Computed values

crystal  symmetry  system  functional  defect formation energy [eV]
ordered TaW₀.₅Mo₀.₅Al₆  Pmmm  neutral Oᵢ, 32-atom cell, from the pure elements  GGA-PBEsol  -1.60
PdTe2  P-3m1  neutral B interstitial, 27-atom cell, Te-rich  r²SCAN  2.20